DFT results

| Compound | Symmetry | Method | E<sub>g</sub> (HSE06) [eV] |
|---|---|---|---|
| Co<sub>2</sub>Ba<sub>2</sub>O<sub>5</sub> | No. 9 | HSE | 3.34 |
| Sr<sub>2</sub>FeC<sub>2</sub>N<sub>2</sub> | No. 139 | HSE | 0.00 |